Simulation summary

## monoclinic TeSe₅ (C2, monoclinic)
r2SCAN+rVV10 results
hull distance: 1 meV atom⁻¹
cohesion energy: 2.67 eV/atom
density: 5.18 g/cm3
ΔH_f (incl. SOC): -0.006 eV/atom